| Crystal | Symmetry | Method | DOS within ~0.2 eV of E_F [states/eV per atom] |
|---|---|---|---|
| Ni4TiSi3 | Cmm2 | HSE06 hybrid DFT | 0.231 |
| Cu2RhI6 | R-3 | optB88-vdW+U | 1.052 |